Computed values

orthorhombic SrCu₂GaSi (Imm2, #44) by r2SCAN meta-GGA → R at λ = 450 nm 53 %, R at λ = 550 nm 54 %, R at λ = 633 nm 50 %, R at λ = 650 nm 51 %
orthorhombic CuAg₂Al₆ (Immm, #71) by r2SCAN meta-GGA → R at λ = 450 nm 66 %, R at λ = 550 nm 42 %, R at λ = 633 nm 34 %, R at λ = 650 nm 36 %
orthorhombic Ti₅Mo₃ (Pmm2, #25) by r2SCAN meta-GGA → R at λ = 450 nm 53 %, R at λ = 550 nm 56 %, R at λ = 633 nm 58 %, R at λ = 650 nm 58 %
tetragonal La₄YAg₅ (P4/mmm, #123) by r2SCAN meta-GGA → R at λ = 450 nm 45 %, R at λ = 550 nm 46 %, R at λ = 633 nm 52 %, R at λ = 650 nm 53 %
ZrPd2 (I4/mmm) by r2SCAN meta-GGA → R at λ = 450 nm 43 %, R at λ = 550 nm 39 %, R at λ = 633 nm 38 %, R at λ = 650 nm 38 %
orthorhombic Ba₃Pt₂Zn₂ (Immm, #71) by r2SCAN meta-GGA → R at λ = 450 nm 42 %, R at λ = 550 nm 50 %, R at λ = 633 nm 52 %, R at λ = 650 nm 51 %
cubic Ho₃Ni₆Ga₂ (Im3̄m, #229) by r2SCAN meta-GGA → R at λ = 450 nm 52 %, R at λ = 550 nm 66 %, R at λ = 633 nm 70 %, R at λ = 650 nm 70 %
hexagonal Ca₃ZnAl₃Si₂ (P6̄2m, #189) by r2SCAN meta-GGA → R at λ = 450 nm 57 %, R at λ = 550 nm 59 %, R at λ = 633 nm 60 %, R at λ = 650 nm 60 %
orthorhombic Pd₅Au₆In (Cmmm, #65) by r2SCAN meta-GGA → R at λ = 450 nm 51 %, R at λ = 550 nm 57 %, R at λ = 633 nm 61 %, R at λ = 650 nm 62 %
LaNiP (P63/mmc) by r2SCAN meta-GGA → R at λ = 450 nm 40 %, R at λ = 550 nm 42 %, R at λ = 633 nm 42 %, R at λ = 650 nm 42 %
orthorhombic Y₃Ag₃In₈ (Immm, #71) by r2SCAN meta-GGA → R at λ = 450 nm 62 %, R at λ = 550 nm 61 %, R at λ = 633 nm 61 %, R at λ = 650 nm 62 %
rhombohedral CeSmN₂ (R3̄m, #166) by r2SCAN meta-GGA → R at λ = 450 nm 24 %, R at λ = 550 nm 24 %, R at λ = 633 nm 33 %, R at λ = 650 nm 32 %
monoclinic Y₆PdTe₅ (C2/m, #12) by r²SCAN+rVV10 → R at λ = 450 nm 25 %, R at λ = 550 nm 23 %, R at λ = 633 nm 27 %, R at λ = 650 nm 28 %
tetragonal MoFe₂Ni (P4/mmm, #123) by r2SCAN meta-GGA → R at λ = 450 nm 68 %, R at λ = 550 nm 65 %, R at λ = 633 nm 66 %, R at λ = 650 nm 65 %
orthorhombic Au₂ZnSn (Pmmn, #59) by r2SCAN meta-GGA → R at λ = 450 nm 71 %, R at λ = 550 nm 66 %, R at λ = 633 nm 61 %, R at λ = 650 nm 62 %
monoclinic Ba₃Pt₂Bi₄ (C2/m, #12) by r²SCAN+rVV10 → R at λ = 450 nm 44 %, R at λ = 550 nm 45 %, R at λ = 633 nm 46 %, R at λ = 650 nm 46 %
BaGaSn (P63/mmc) by r2SCAN meta-GGA → R at λ = 450 nm 45 %, R at λ = 550 nm 42 %, R at λ = 633 nm 43 %, R at λ = 650 nm 42 %
fcc Ac by r2SCAN meta-GGA → R at λ = 450 nm 63 %, R at λ = 550 nm 57 %, R at λ = 633 nm 61 %, R at λ = 650 nm 63 %
La6N5S (C2/m) by r2SCAN meta-GGA → R at λ = 450 nm 22 %, R at λ = 550 nm 22 %, R at λ = 633 nm 22 %, R at λ = 650 nm 21 %
IrCu5Ga2 (Pbam) by r2SCAN meta-GGA → R at λ = 450 nm 53 %, R at λ = 550 nm 60 %, R at λ = 633 nm 63 %, R at λ = 650 nm 64 %
orthorhombic CaMg₆Ga₆ (Immm, #71) by r2SCAN meta-GGA → R at λ = 450 nm 74 %, R at λ = 550 nm 76 %, R at λ = 633 nm 79 %, R at λ = 650 nm 80 %
monoclinic Pd₈SbP₂ (C2/m, #12) by r2SCAN meta-GGA → R at λ = 450 nm 44 %, R at λ = 550 nm 53 %, R at λ = 633 nm 60 %, R at λ = 650 nm 60 %
CaPt2AlSn (P4/nmm) by r2SCAN meta-GGA → R at λ = 450 nm 42 %, R at λ = 550 nm 62 %, R at λ = 633 nm 70 %, R at λ = 650 nm 71 %
tetragonal Sc₄Au₅In (P4/mmm, #123) by r2SCAN meta-GGA → R at λ = 450 nm 42 %, R at λ = 550 nm 49 %, R at λ = 633 nm 55 %, R at λ = 650 nm 57 %